First-principles data

1. elementary step O2* → 2O* on Rh(111) with an O precoverage of 11.9 × 10¹⁴ atoms/cm², cell cross-section 1.01 nm^2: rev-vdW-DF2 transition-state O–O bond length for the bond being broken 1.82 Å, magnitude of the imaginary frequency at the transition state in the rigid-slab approximation 327 cm^-1, net Bader charge on the adsorbate in the activated complex -0.87 e, ZPE(TS) − ZPE(reactant state) -0.03 eV
2. Si0.5Ge0.5(100)-2×1 surface with one hydrogen atom bonded to each end of every dimer, reaction Si-H* + Si2H6 → Si-SiH2(SiH3)* + H2, simulation cell cross-section 1.22 nm²: HSE06-D3(BJ)//r²SCAN+rVV10 (remark: r2SCAN+rVV10 missed its lab check on barriers; one random arrangement of the alloy; other bonds change too) ΔE‡ (from the adsorbed state) 2.16 eV, ETS − E(separated reactants) 1.62 eV
3. C1 Ta2 in P-3m1, Ru dissolved, rich conditions defined by equilibrium with the elemental solids or by vacancy formation energies falling to zero, other intermetallic or compound phases disregarded: PBEsol on r²SCAN geometries (remark: not checked against measurements; a lower, disordered structure isn't counted; this route is in doubt) Ta-rich equilibrium activation enthalpy of interstitial diffusion, with its most stable site as the zero of energy 7.19 eV, C-rich equilibrium activation enthalpy of interstitial diffusion, with its most stable site as the zero of energy 8.19 eV
4. gaseous Ta(OH), name: hydroxotantalum: ωB97X-D3(BJ) zero-point energy correction 0.303 eV
5. Al2 Cu1 in I4/mcm, suspended (110)-oriented film, 1.84 nm in thickness,, [1-1-1] transport at 300 K, 17-atomic-layer slab with two Al-terminated surfaces, each cleaved 1.35 Å above the underlying Al layer, top side carrying an ordered N adlayer of 4.9 × 10¹⁴ atoms/cm²: RPBE on rescaled r²SCAN geometries (remark: not checked against measurements) conductance per unit width in the ballistic limit (Fermi energy shifted by -0.2 eV) 14.3 G₀/nm, conductance per unit width in the ballistic limit (Fermi energy shifted by -0.1 eV) 14.0 G₀/nm, conductance per unit width in the ballistic limit (Fermi energy shifted by +0.1 eV) 13.6 G₀/nm, conductance per unit width in the ballistic limit (Fermi energy shifted by +0.2 eV) 13.2 G₀/nm
6. the reaction CHNH* → CH* + NH* on Hf/N-terminated HfN(100): r²SCAN+rVV10//rev-vdW-DF2 (remark: not checked against measurements; the program warned about an electronic state) ΔE_rxn (species adsorbed separately) 0.79 eV
7. single Mn atom on freestanding graphene containing a C monovacancy at 4% biaxial tension: HSE06+rVV10 on r²SCAN+rVV10 geometries (remark: not checked against measurements; leaving the opening costs more) cross-layer diffusion barrier starting at the landing site 1.36 eV
8. cubic Y2O3 in Ia-3, Al on Y's site, in its lowest form at each charge: r2SCAN (remark: not checked against measurements) trap level Et − Ev (0/-1) 4.52 eV, pressure coefficient of the (0/-1) transition level relative to the valence band maximum 21 meV/GPa, pressure dependence of the (0/-1) level depth below EC, d(EC − ET)/dP 7 meV/GPa
9. monoclinic Ga2O3, interstitial Cu diffusion, path: the lowest for long-range travel along one line, charge +1: r2SCAN (remark: not checked against measurements) energy barrier to migration with the cell volume changed hydrostatically by -1.5% 0.197 eV, energy barrier to migration with the cell volume changed hydrostatically by +1.5% 0.210 eV, hopping barrier for (001) biaxial strain of -2% 0.188 eV, hopping barrier for (001) biaxial strain of +2% 0.220 eV, migration energy at -1% strain under uniaxial stress along [100] 0.205 eV, migration energy at +1% strain under uniaxial stress along [100] 0.200 eV
10. wurtzite GaN in P63mc, As on N's site next to F on N's site, charge 0, atom: Ga with 2 N at 1.98 to 1.99 Å, 1 As at 2.33 Å, 1 Ga at 2.48 Å and 1 F at 2.57 Å, 2.3 Å from the defect: r2SCAN ground-state Bader charge of Ga 0.87 e, shift in the QTAIM atomic charge of Ga from its value in the defect-free crystal -0.74 e
11. amorphous InGaZnO_x (In/Ga/Zn molar ratio 1/1/4), O atom (bonded to 4 Zn; 3.07 Å from the defect) at an O vacancy holding one H (charge -1; as H on metal; the missing O was bonded to 1 In, 1 Ga and 2 Zn; nearest metals Zn at 1.6 Å, In at 1.6 Å, Zn at 2.1 Å, Zn at 2.4 Å and Ga at 2.9 Å): r2SCAN (remark: not checked against measurements; a learned potential made the glass; it may ionize in a larger cell; metals trap two of the electrons, and in HSE06 such forms are almost never as stable as charge +1; without the cell's charged background, about 0.2 eV higher per unit of positive charge; with the core hole its sign may differ) initial-state ΔBE(O 1s) vs. the O mean in the defect-free film -0.26 eV, O 1s BE shift (initial state only, same atom, defective minus pristine) -0.01 eV
12. V_O-2H complex in a-In2O3, averaged over sites: HISS (remark: a learned potential made the glass; not checked against measurements; in r2SCAN it would probably ionise first at some sites) lowest single-step Ea (2 M–H → M–H + O–H, q = 0) 1.41 eV, minimum single-hop migration barrier of H among metal sites, q = 0 0.71 eV
13. aqueous cleavage of the Si-Sb bond of SiH2(OH)-SbH2 (a cluster model of antimony-doped silicon) by HF, extra explicit waters: 3, etchant: 1 M, mechanism: associative: PBE0-D3(BJ)/SMD//B3LYP-D4 (remark: this method missed its lab check; in ωB97M-V/SMD it lies below a neighboring minimum, so is no barrier from that side) Gibbs energy at 25 °C of the second transition state, where the silicon–antimony bond breaks, referenced to infinitely separated reactants 51.0 kJ/mol, Gibbs free energy of TS3 (H transfer) relative to the separated reactants at 25 °C 34.3 kJ/mol
14. the gas-phase dissociative electron attachment e⁻ + Ir(SiH3) → Ir + SiH3⁻: r²SCAN-D4//ωB97X-D3(BJ) (remark: not checked against measurements) reaction threshold energy from thermochemistry at 0 K 1.87 eV
15. C54 TiSi2, Ti-vacancy-assisted migration of Ti-site Nb, path: the lowest for long-range travel: RPBE (remark: a rival form or path lies close; not checked against measurements) migration volume (positive if pressure raises the barrier) 10.1 Å³, dE_m/dε for in-plane biaxial strain, (001) plane (ε > 0 in tension) -119 meV/%, change in migration barrier per unit tensile strain, uniaxial stress along [100] -24 meV/%
16. gas-phase dissociative ionization e⁻ + GeMe3I → GeMe3⁺ + I + 2 e⁻: CCSD(T)//ωB97X-D3(BJ) (remark: not checked against measurements) reaction threshold energy from thermochemistry at 0 K 9.49 eV
17. amorphous ZrO2 between Pt(111) electrodes, model's only Zr atom bonded to four O and two Pt in the amorphous ZrO2 in a stack: PBEsol on r²SCAN geometries (remark: atoms' shifts narrowly missed their lab check; one small model of the interface; the shift's zero is unsure by a few tenths of an eV) initial-state Zr 3d binding-energy shift (relative to the mean line 3 to 5.5 Å from the metal in the amorphous ZrO2) -0.27 eV
18. α-cristobalite SiO2 (101) with silanol number αOH = 4.9 nm⁻² (single silanols), C atom (in C9H17HfN2O3; bonded to 3 H and N; one of 3 alike) of the adsorbed product of the step O-Hf(C5H5)(NMe2)2* + O3 → O-Hf(C5H5)(NMe2)(NMeCH2-OOOH)* (earlier: HfCp(NMe2)3 binds at O-H and loses NMe2 as HNMe2), surface coverage 0.61 nm⁻²: HSE06 ΔSCF on r²SCAN+rVV10 geometries (remark: not checked against measurements; the product may have lower forms) shift in C 1s core-electron binding energy (CEBE) from C coordinated to 3 H and one N in an isolated HfCp(NMe2)3 molecule 0.52 eV
19. clean 2×1 reconstruction of Si(001), using a four-dimer slab cell, reaction SiH4(g) → SiH3* + H* (dissociative adsorption) at the two atoms of one dimer (bare Si and bare Si), periodic surface cell, 1.18 nm²: transition-state theory on HSE06-D3(BJ)//r²SCAN+rVV10 (remark: r2SCAN+rVV10 missed its lab check on barriers) log10 of the reaction rate per free site in s⁻¹ from the gas at 1 Torr and 400 °C 4.2, log10 of the reaction rate per free site in s⁻¹ from the gas at 1 Torr and 600 °C 3.9, log10 of the reaction rate per free site in s⁻¹ from the gas at 1 Torr and 800 °C 3.8, log10 of the reaction rate per free site in s⁻¹ from the gas at 1 Torr and 1000 °C 3.8, log10 k (s⁻¹) for barrier crossing from the adsorbed state, 400 °C 10.2, log10 k (s⁻¹) for barrier crossing from the adsorbed state, 600 °C 10.6
20. one additional F atom incorporated in an amorphous TiSi matrix, in one cell, at the highest saddle of the easiest endless path, with nearby atoms Si 1.93, Ti 2.13, Ti 2.37, Ti 2.54 Å away, without zero-point energy: RPBE on rescaled r²SCAN geometries (remark: not checked against measurements; a site's energy may be too low, if the glass itself settled; a most stable site has a host atom moved to another place, and a lower one may have been missed; for H in metallic glasses such barriers are mostly above the measured ones; a learned potential made the glass) diffusion activation energy 1.72 eV
21. a-HfO2 slab with 6.7 surface OH per nm², reaction [C4H10N]* + HfCp(NMe2)3 → NMe2* + [C4H10N]Hf(C5H5)(NMe2)2 (HfCp(NMe2)3 = (cyclopentadienyl)tris(dimethylamido)hafnium) at a full inhibitor layer of butylamine (bound by BuNH2 + OH* → C4H10N* + H2O; 4.2 per nm²), less one molecule per cell,, supercell area 1.19 nm², p_gas = 10 Pa: transition-state theory on ωB97M-V//r²SCAN+rVV10 (remark: not checked against measurements; from a constrained structure, not a true saddle; one patch of a glass that a learned potential made; the constraint may raise the top; with estimated vibrations) Arrhenius activation energy Ea with the adsorbed state as initial state, T = 250 °C 1.01 eV, log10 of the surface reaction rate constant relative to the adsorbed state, k in s⁻¹, T = 250 °C -1.7, log10 γ (γ = reaction probability per collision) at 250 °C -12.8
22. InGaZnO4 in a low-density amorphous state at 4.75 g/cm³, O atom (bonded to 1 In, 1 Ga and 1 Zn; 2.72 Å from the defect) at interstitial H (charge -1; as a hydroxyl; nearest metals Ga at 2.4 Å, Zn at 2.6 Å, In at 2.8 Å, Zn at 3.3 Å and Zn at 3.4 Å): HSE06 on r²SCAN geometries (remark: such values missed their lab check; a learned potential made the glass; metals trap two of the electrons, and in HSE06 such forms are almost never as stable as charge +1; includes a lasting rearrangement of the glass) nuclear quadrupole coupling constant C_Q of ¹⁷O 5.53 MHz
23. amorphous InGaZnO_x (In/Ga/Zn molar ratio 2/1/2), In atom (neighbours O at 2.04, 2.21, 2.23, 2.30 and 2.35 Å; H at 1.93 Å; nearest metal Ga at 3.00 Å; 1.93 Å from the defect) at an O vacancy holding one H (charge 0; as H on metal; the missing O was bonded to 3 In and 1 Ga; nearest metals Ga at 1.8 Å, In at 2.4 Å, In at 2.5 Å, In at 2.6 Å and Ga at 3.4 Å): LAK on r²SCAN geometries (remark: not checked against measurements; a learned potential made the glass; it may ionize in a larger cell; the isotropic part lacks core polarization; this form is never the stable one in HSE06) isotropic hyperfine constant A_iso of ¹¹⁵In 90.0 MHz, weakest principal hyperfine coupling to the indium-115 nucleus 82.0 MHz, ¹¹⁵In hyperfine interaction along the principal axis of second-strongest coupling 83.0 MHz, largest-magnitude eigenvalue of the In-115 hyperfine matrix 105 MHz
24. isolated Co⁰–Tc⁰ atom pair, putative electronic ground state: scalar-relativistic r²SCAN energy of the next electron configuration found above the lowest at 1.4 Å separation 0.03 eV, energy of the next electron configuration found above the lowest at 1.5 Å separation 0.08 eV, energy of the next electron configuration found above the lowest at 1.6 Å separation 0.34 eV, energy of the next electron configuration found above the lowest at 1.8 Å separation 0.14 eV, energy of the next electron configuration found above the lowest at 2 Å separation 0.66 eV
25. amorphous Ga-Zn mixed oxide with a molar Ga-to-Zn ratio of 1:5, O atom (bonded to 4 Zn; 3.70 Å from the defect) (the lower in coupling of 2 such) at interstitial H (charge -1; as a hydroxyl; nearest metals Zn at 2.3 Å, Zn at 2.4 Å, Ga at 2.5 Å, Zn at 2.5 Å and Zn at 2.6 Å): HSE06 on r²SCAN geometries (remark: such values missed their lab check; a learned potential made the glass; it may ionize in a larger cell; metals trap two of the electrons, and in HSE06 such forms are almost never as stable as charge +1; includes a lasting rearrangement of the glass) nuclear quadrupole coupling constant C_Q of ¹⁷O -2.42 MHz
26. Cl at an interstitial site in amorphous In-Ga-Zn oxide (In:Ga:Zn = 10:1:1 at. ratio), at a site where it rests at charge -1 as a chloride ion, with Cl bonded to In at 2.65 Å, In at 2.69 Å, In at 2.99 Å, In at 3.00 Å, Fermi level at the conduction band minimum, against ½Cl2: HSE06 (relaxed in HSE06) (remark: a learned potential made the glass; not checked against measurements; one site in one model) formation energy in charge state -1 -0.60 eV
27. the gas-phase dissociative electron attachment e⁻ + TaCl3Br → TaCl3⁻ + Br: CCSD(T)//ωB97X-D3(BJ) (remark: not checked against measurements; a ground state's spin is unsure) reaction threshold energy from thermochemistry at 0 K 2.29 eV
28. 2H-MoS2 (space group P63/mmc) with V replacing 4.17% of the Mo atoms (7.7×10²⁰ cm⁻³), layered bulk crystal, periodic neutral dopants, pristine r2SCAN+rVV10 cell, no SOC: r²SCAN on r²SCAN+rVV10 geometries (remark: the same calculation in HSE06 missed its lab check) optical m* (undoped host, RBA, same hole density p) 0.858 mₑ, bare plasma frequency ωp of the pristine host under rigid-band p-type doping to the same carrier density 1.11 eV
29. Hf1 Ru1 Sb1 in F-43m: RPBE lattice parameter a 6.361 Å
30. Cu self-diffusion along the coincidence interface of Cu(111) with W(110), 10:8 interface supercell, azimuthal rotation 5.3°, misfit strain of -0.3% and -2.3% taken up by W: r2SCAN (remark: this method missed its lab check; an idealized interface) VFE of Cu 0.94 eV, E^f_SIA (Cu) 2.76 eV
31. flat (110) face of OsAl in the CsCl structure, with no adatoms or overlayer, in-plane cell area 102 Å²: r2SCAN (remark: the bare face reconstructs in this cell) first-to-second-layer spacing relaxation, Δd12 (contraction negative) 0.8 %
32. the gas-phase dissociative ionization e⁻ + GaH2(NEtMe) → GaH2 + NEtMe⁺ (rearranged) + 2 e⁻: PBE0-D3(BJ)//ωB97X-D3(BJ) (remark: not checked against measurements) reaction threshold energy from thermochemistry at 0 K 8.53 eV